DFT results

C7H6N4Te [P-1] | r2SCAN+D4 | energy of formation: 0.1 eV/atom
CsCrTe2 [R3m] | r2SCAN meta-GGA | net moment: 0.8 μB/atom